| Crystal | Symmetry | Case | Functional | Remark | Energy of substitution [eV] |
|---|---|---|---|---|---|
| rock-salt PbSe | - | Br dopant on a Se site (Br_Se), on 1 of 16 sublattice sites | SevenNet-l3i5 (machine-learned potential) | - | -0.3 |
| IrNiSe4 | C2/m | Cl substituting for Se (next to 2 Ir and 1 Ni), 1 in 24 | PET-OMat-S (machine-learned potential) | doubtful: it includes the strain energy of another functional's geometry | -0.5 |
| Ga6AlAs4Sb3 | P1 | Sn substituting for As (site 2 of 4), 1 in 8 | hybrid DFT (HSE06) | - | 1.6 |
| tin titanium oxide Sn2TiO4 | P42/mbc | Cd dopant on a Ti site (Cd_Ti), on 1 of 4 sublattice sites | DFT-PBEsol | - | 6.9 |
| iridium silicide Ir3Si2 | P-3m1 | Mn dopant on an Ir site (Mn_Ir) (11-fold site), on 1 of 18 sublattice sites | DFT-PBEsol | - | 1.0 |
| barium arsenide BaAs2 | Pc | Sb dopant on an As site (Sb_As) (site 4 of 6), on 1 of 24 sublattice sites | hybrid DFT (HSE06) | - | 0.2 |
| cadmium chromium sulfide CdCr2S4 | I41/amd | Al dopant on a Cd site (Al_Cd), on 1 of 4 sublattice sites | DFT-PBEsol | - | -0.6 |
| TiNi3Si8 | C2/m | Al substituting for Si (site 2 of 4), 1 in 24 | r2SCAN+SOC | doubtful: it includes the strain energy of another functional's geometry | -0.8 |